DFT results

* W_2 on hydroxylated m-HfO2(-111) (2.3 terminal and 2.3 bridging OH groups per nm²), most stable of the structures adsorbed flat: r²SCAN+rVV10 r_min(W-W) within the cluster 2.29 angstrom, d_min(O_surf) 2.10 angstrom, Q_Bader of the cluster 0.70 e, net Hirshfeld spin moment of the cluster 1.6 Bohr magnetons, adhesion energy from a single-point free-cluster reference at the supported geometry (positive if bound) 3.88 eV
* gas-phase dissociative electron attachment e⁻ + Sc(NH2)(OiPr)2 → Sc(NH2)(OiPr)⁻ + OiPr: r²SCAN-D4//ωB97X-D3(BJ) (remark: not checked against measurements) thermodynamic threshold (T = 0 K) 4.40 eV
* zinc-blende GaAs (F-43m), Ga on As's site, net spin 3 μB at charge +1 and 2 μB at charge 0: r2SCAN (remark: the spin is unsure; one charge would lose its carrier to a band; from an extrapolated curve; such barriers missed their lab check, and real ones can be far lower) electron capture barrier Eb (classical, CCD, initial charge state q = +1) 0.55 eV, activation barrier for capture of an electron at charge +1, Marcus model 0.86 eV, Marcus hole-capture barrier, q = 0 0.10 eV
* zincblende SiGe, boron atom occupying a silicon lattice site paired with a silicon vacancy, an ordered alloy, charge 0, Cs symmetry, local vibrational mode: the 3rd highest of 3, mainly a stretch of Ge-B: r2SCAN (remark: the cell may be too small; may depend on the cell's size and k-points) harmonic vibrational frequency shift on substituting ¹⁰B for the defect's ¹¹B 21.4 cm⁻¹
* silicon (Si), carbon substitutional paired with an indium substitutional, charge 0, spin 1/2, about Cs symmetry, nucleus: Si with 4 Si at 2.36 Å, 3.78 Å from the atom with the most spin, mean of 2 alike, the lower in isotropic coupling's size of 2 such: r²SCAN on HSE06 geometries (remark: the cell is far too small for this state; the isotropic part lacks core polarization) isotropic part of the ²⁹Si hyperfine tensor -3.54 MHz, b(²⁹Si) (A∥ = a + 2b) -1.99 MHz
* Al2S2Se monolayer, α-In2Se3 structure, sulfur-aluminum-selenium-aluminum-sulfur from the bottom, in a form that is polar, but stacked as AbBaC, on its own relaxed lattice: PBEsol (remark: not checked against measurements) ΔE_tot w.r.t. the polar polymorph -9.20 meV per 5-atom cell
* the gas-phase oxidative addition Ru(Me-amd)2(CO) + CH4 → RuH(Me-amd)2(CH3)(CO), Me-amd: N,N'-dimethylacetamidinate: transition-state theory with Eckart tunneling on ωB97M-V//ωB97X-D3(BJ) (remark: this method missed its lab check on rates; one step's saddle wasn't found in DFT; may be far slower at low pressure) common logarithm of the high-pressure limiting rate coefficient in cm³ molecule⁻¹ s⁻¹ at 100 °C -31.2, common logarithm of the high-pressure limiting rate coefficient in cm³ molecule⁻¹ s⁻¹ at 200 °C -27.4, common logarithm of the high-pressure limiting rate coefficient in cm³ molecule⁻¹ s⁻¹ at 300 °C -24.9, common logarithm of the high-pressure limiting rate coefficient in cm³ molecule⁻¹ s⁻¹ at 400 °C -23.1
* Si2H6* dissociation into SiH3SiH2* and H* on the Si-terminated (112) surface of tetragonal WSi2 with 8.0 preadsorbed Cl atoms per nm², surface cell area 1.24 nm²: RPBE//rev-vdW-DF2 (remark: the surface itself rearranges; the layer has a lower arrangement that the search missed; the saddle has no imaginary mode on a rigid slab; may include a further rebuilding of the surface; the reactant is unbound in this method, so this means little) intrinsic activation energy of the surface step, from the adsorbed reactant 1.50 eV
* gallium(III) phosphide (GaP) (F-43m, no. 216), Mg substituting for Ga at the Ga-core Lomer edge dislocation, Burgers vector 1/2⟨110⟩, line along ⟨110⟩, glide plane (001), core structure: 5/7 ring, one defect per 15.4 Å of line: r2SCAN (remark: the crystal between the cell's cores is strongly sheared) dNN(Mg) at the dislocation core, q = -1 2.55 angstrom, Löwdin Q(Mg), core site, charge state -1 1.42 e, distance of the lowest-energy site from the dislocation core centre, charge state -1 3.9 angstrom, excess Voronoi volume, in the undecorated dislocation core, of the lowest-energy site for defect charge -1 11.0 %
* monoclinic ZrO2 (P21/c), C on O's site next to C on O's site, charge -1, spin 1/2, on the O site with 4 Zr at a mean 2.21 Å and the O site with 3 Zr at a mean 2.09 Å, about C1 symmetry, nucleus: Zr with 5 O at 2.04 to 2.51 Å and 2 C at 2.14 to 2.18 Å, 2.18 Å from the atom with the most spin: HSE06 (remark: hardly checked against measurements for such a metal; this charge is never the stable one; much of the isotropic part may be the PAW potential's error; the isotropic part is numerically unsure by about 3 MHz; the orbital term is left out, and may be large; the isotropic part lacks core polarization) ⁹¹Zr principal hyperfine coupling constant of smallest magnitude 8.48 MHz, ⁹¹Zr principal hyperfine coupling constant of intermediate magnitude 8.52 MHz, largest-magnitude principal value of the ⁹¹Zr hyperfine tensor 10.6 MHz
* bare Al(100), one impact of a neutral 25 eV Ar atom, incident along the normal, aimed at a point 0.1 Å from the highest Al atom, on a line that passes 0.10 Å from Al at the top and 1.90 Å from Al 2.1 Å below the top, slab at 0 K: r²SCAN molecular dynamics (remark: not checked against measurements; one trajectory, not a mean) number of the slab's bonds left broken between the atoms that remain, after relaxing 11, number of bonds created between the surviving slab atoms after relaxation 7
* aqueous conversion of [Cr(C2H5O7P2)(OH)(H2O)3]⁻ (octahedral, quartet, ligand bound by 2 phosphoryl O, protonated at alcohol O and phosphoryl O) to [Cr(C2H4O7P2)(H2O)4]⁻ (octahedral, quartet, ligand bound by 2 phosphoryl O, protonated at alcohol O), balanced by liquid water; ligand, in any protonation state: 1-hydroxyethane-1,1-diphosphonate: LC-ωPBE-D3(BJ)/SMD//B3LYP-D4 with no outer waters (remark: not checked against measurements) change in standard Gibbs free energy at 25 °C 6.3 kJ/mol
* polar orthorhombic (Pca21) Hf0.5Zr0.5O2 with Ga on 12.5% of the cation sites and compensating vacancies on 3.12% of the O sites, Hf14Zr14Ga4O62 SQS supercell, one configuration, matched to the polar phase's (111) plane at +2% biaxial strain, own lowest-energy orientation: r2SCAN (remark: not checked against measurements; the polar phase is strongly distorted; the best-oriented polar phase is strongly distorted) total energy relative to the ferroelectric orthorhombic (Pca2_1) film -1.6 meV per formula unit
* α-cristobalite SiO2(101) with 4.9 single silanols per nm², band of the O-H stretch of OH bonded to Hf and Sn (one mode per cell) at the reacting site after the step Sn-O-H* + HfCl4 → Sn-O-HfCl3* + HCl (earlier: SnCl4 binds at O-H and loses Cl as HCl, then H2O replaces the grafted group's Cl with OH, releasing HCl (three times)), 1.6 nm² cell: PBEsol (remark: not checked against measurements; the product may have lower forms) infrared intensity I⊥ (per cell, field perpendicular to the surface plane) 0.2 km/mol
* TaN (P-62m), interstitial I, another low site, I takes a site of N and pushes that atom out, I next to 5 Ta and 5 N, host Ta/N displaced off the lattice sites, 0.41 Å from the nearest ideal N site: r2SCAN energy quantum of the softest of the three localised iodine vibrations with the host held fixed 28 meV, I vibrational energy ħω (middle of three modes, frozen host lattice) 30 meV, energy of the highest of the three local vibrational modes of I in a frozen host lattice 37 meV
* hydroxylated hexagonal La2O3(0001), with 10.0 OH per nm², surface O atom (bonded to 2 H and 2 La; donating 2 H bonds to O; 0.3 Å above the adsorbate-free surface's top heavy atom) beside reacted acetic acid (split into C2H3O2 (on La) and H (on O)), coverage 0.83 per nm²: HSE06 ΔSCF on r²SCAN+rVV10 geometries (remark: its lab check passed, but had no case like this; one of several forms of this termination; the surface is metastable, as it has a lower form; the substrate's O line converged slowly; other products may be lower; a little less sure, as it converged slowly) ΔBE(O 1s) vs. the substrate peak 4.11 eV